| Formula | Symmetry | Case | Theory | Remark | Result |
|---|---|---|---|---|---|
| Si(OEt)4 adsorbed on aminated monoclinic HfO2(001), with 3.8 bridging NH2 and 3.8 bridging OH per nm² | - | undissociated, 0.95 molecules/nm² | r²SCAN+rVV10 | the surface is metastable, as it has a lower form | distortion energy of the surface on adsorption 0.59 eV; E<sub>def</sub>(adsorbate) 3.10 eV; adsorbate-surface interaction energy relative to the deformed fragments -5.11 eV; E<sub>c</sub>^nl contribution to E<sub>ads</sub> -0.97 eV |
| lutetium-doped ZrO<sub>2</sub> in the polar Pca2_1 phase, Lu on 6.25% of cation sites with compensating V_O on 1.56% of O sites | - | (111) thin film, in-plane biaxial strain +2%, one Zr<sub>30</sub>Lu<sub>2</sub>O<sub>63</sub> quasirandom supercell, homogeneous ferroelectric switching along the Pbcm path in which O²⁻ penetrates the cation planes | DFT-LDA | not checked against measurements | polarisation switching barrier 154.7 meV per formula unit; energy offset of the reversed-polarization state from the starting state, without dopant migration -3.5 meV per formula unit; spontaneous polarization P<sub>s</sub> (half the switched charge along c) 69.8 μC/cm² |
| a-InZnO (In:Zn = 2:1) | - | O atom (bonded to 4 In; 3.24 Å from the defect) at interstitial H (charge -1; as H on metal; nearest metals Zn at 1.7 Å, In at 1.9 Å, Zn at 2.8 Å, Zn at 3.0 Å and Zn at 3.4 Å) | r2SCAN meta-GGA | not checked against measurements; a learned potential made the glass; usually not the lowest form at this charge; includes a lasting rearrangement of the glass; without the cell's charged background, about 0.2 eV higher per unit of positive charge; with the core hole its sign may differ | initial-state contribution to the O 1s binding energy shift from the average over O atoms in the defect-free film 0.20 eV; ΔE<sub>B</sub>(O 1s, initial state) with respect to the same site in the defect-free cell -0.03 eV |
| HfZrO<sub>4</sub> | No. 7 | Si<sub>Hf</sub> defect, polar orthorhombic phase, Hf and Zr in alternate (001) planes, charge -1, C1 symmetry, atom: the defect's Si, with 3 O as neighbours | r2SCAN meta-GGA | - | on-site IFC along the stiffest principal axis (rest of the lattice fixed) 30.7 eV/Å²; intermediate principal value of the onsite force-constant tensor Φ<sub>ii</sub> (all other atoms clamped) 25.7 eV/Å²; smallest eigenvalue of the on-site force-constant matrix with all other atoms held fixed 18.4 eV/Å² |
| amorphous In-Ga oxide (In:Ga = 2:1) | - | Ga atom (bonded to 5 O at 1.92 to 1.98 Å), defect-free, quenched sample 8 | HSE06 on r²SCAN geometries | such values missed their lab check; a learned potential made the glass | C_Q(⁷¹Ga) 20.9 MHz |
| a-InGaO (In:Ga = 1:2) | - | Ga atom (neighbours O at 1.79, 1.85, 1.86 and 1.99 Å; nearest metal Ga at 2.84 Å; 2.8 Å from the defect) at an O vacancy (charge +2; the missing O was bonded to 3 Ga; nearest metals Ga at 1.8 Å, Ga at 2.1 Å, Ga at 2.8 Å, In at 3.1 Å and Ga at 3.5 Å) | HSE06 ΔSCF on r²SCAN geometries | not checked against measurements; a learned potential made the glass; without the cell's charged background, about 0.2 eV higher per unit of positive charge | ΔBE(Ga 2p) relative to the Ga mean in the defect-free film 0.02 eV |
| Hf(NEtMe)4 adsorbed on Ge(100)-(2×1), with one OH and one H on each dimer, and every OH on the same side of the row | - | coverage 0.39 per nm², intact | r²SCAN+rVV10 | at best metastable, as a reacted form is lower in r2SCAN+rVV10 | distortion energy of the surface on adsorption 0.16 eV; E<sub>def</sub>(adsorbate) 0.68 eV; adsorbate-surface interaction energy relative to the deformed fragments -2.13 eV; E<sub>c</sub>^nl contribution to E<sub>ads</sub> -0.77 eV |
| SiO<sub>2</sub>(101) surface (α-cristobalite) bearing 4.9 OH/nm² as single silanols | - | reaction O-ZnMe* + O3 → O-Zn(OOOMe)* (oxidant's insertion; following O-H* + ZnMe2 → O-ZnMe* + CH4; the grafted Zn is bonded to one O of the surface), surface cell area 1.63 nm² | transition-state theory on HSE06-D3(BJ)//r²SCAN+rVV10 | not checked against measurements; a spin crossing wasn't calculated; its electronic state is in doubt; one determinant describes ozone poorly; the surface has already gained unpaired spins | base-10 logarithm of the rate constant (s⁻¹) at 100 °C, with the adsorbed state as the initial state 9.7; base-10 logarithm of the rate constant (s⁻¹) at 200 °C, with the adsorbed state as the initial state 10.2; base-10 logarithm of the rate constant (s⁻¹) at 300 °C, with the adsorbed state as the initial state 10.6; base-10 logarithm of the rate constant (s⁻¹) at 400 °C, with the adsorbed state as the initial state 10.8 |
| a-GaZnO (Ga:Zn = 1:2) | - | Ga atom (bonded to 4 O; 2.93 Å from the defect) at interstitial H (charge -1; as H on metal; nearest metals Zn at 1.6 Å, Zn at 2.0 Å, Zn at 2.4 Å, Ga at 2.5 Å and Ga at 2.9 Å) | LAK on r²SCAN geometries | such values missed their lab check; a learned potential made the glass; usually not the lowest form at this charge; includes a lasting rearrangement of the glass | C_Q(⁷¹Ga) 15.2 MHz |
| gas-phase ligand exchange Ti(CH3)2Cp2 + Zn(C2H5)2 → Ti(C2H5)(CH3)Cp2 + Zn(C2H5)(CH3) | - | - | ωB97X-D3(BJ) | - | newly formed Ti–C bond distance in product 1 2.16 Å; Mayer bond order (MBO) of the newly formed Ti–C bond in the first product 1.04; net atomic charge of Ti in the first product by Hirshfeld partitioning 0.33 e; Zn–C internuclear separation for the new bond in the second-listed product 1.94 Å; Mayer bond order (MBO) of the newly formed Zn–C bond in the second product 1.01; Zn Hirshfeld charge (product 2) 0.48 e |
| diamond (C) | - | Ar<sub>i</sub> defect, neutral charge state | PBEsol (partly with r²SCAN force constants) + T-matrix and Boltzmann transport | the same calculation in r2SCAN missed its lab check; rough, as it's largely extrapolated to long waves; from a small supercell, whose images affect the defect strongly | κ<sub>ph</sub> (T = 300 K, n<sub>def</sub> = 1 × 10²¹ cm⁻³) 206 W m⁻¹ K⁻¹ |
| a-GaZnO (Ga:Zn = 1:1) | - | O atom (bonded to 2 Ga and 1 Zn at 1.82 to 1.97 Å), defect-free quenched configuration #8 | r2SCAN meta-GGA | such values missed their lab check; a learned potential made the glass | ¹⁷O C_Q 5.69 MHz; η<sub>Q</sub> 0.57 |
| clean GaN(10-10) | - | O atom (in HO2; bonded to O, and to Ga of the surface) of reacted H2O2 (split into HO2 (on Ga) and H (on N)), 1.01 nm⁻² coverage | HSE06 ΔSCF on r²SCAN+rVV10 geometries | not checked against measurements; other products may be lower; less sure, as electrons probably drifted into a level that the hole pulls down | BE(O 1s) − BE(O 1s of O bonded to H and O in gaseous H<sub>2</sub>O<sub>2</sub>) -4.00 eV |
| CF2 adsorbed on Si(100)-(2×1), with one Br on each dimer atom | - | coverage 0.85 per nm², intact | r²SCAN+rVV10 | at best metastable, as a reacted form is lower in r2SCAN+rVV10 | nearest nonbonded approach of adsorbate C to surface Br 3.22 Å; largest C-F bond length change upon adsorption 0.001 Å |
| V_S + N near the interface of amorphous SiO<sub>2</sub> on single-layer MoS<sub>2</sub> | - | 1.5 Å from interface 1, on the MoS<sub>2</sub> monolayer side | HISS | one site in one model; not checked against measurements | N binding energy at fixed charge state q = +1 (free-atom reference, positive = bound) 5.43 eV; N binding energy at fixed charge state q = 0 (free-atom reference, positive = bound) 5.40 eV; energy released on binding a free N atom, Fermi level at the valence band maximum of monolayer MoS<sub>2</sub> 5.40 eV; atomic N binding energy (positive if bound), E<sub>F</sub> at mid-gap of single-layer MoS<sub>2</sub> 5.67 eV |
| HF<sub>2</sub>⁻-induced cleavage of the Si-C bond of Si(OH)<sub>3</sub>-C<sub>6</sub>H<sub>5</sub> in water (cluster model of an as-deposited or plasma-treated low-k film) | - | 3 added explicit waters, c(etchant) = 1 mol/L, along the associative path | ωB97M-V/SMD//B3LYP-D4 | this method missed its lab check | reactant complex (RC) electronic energy relative to infinitely separated reactants -57.9 kJ/mol; E<sub>el</sub>(TS1, Si-F formation) − E<sub>el</sub>(separated reactants) -8.1 kJ/mol; electronic energy ΔE of the addition intermediate referenced to the free reactants -33.1 kJ/mol; electronic energy of TS2 (Si-C bond cleavage and H transfer) relative to the separated reactants 59.9 kJ/mol; ΔE<sub>elec</sub> of the product complex vs. separated reactants -160.5 kJ/mol |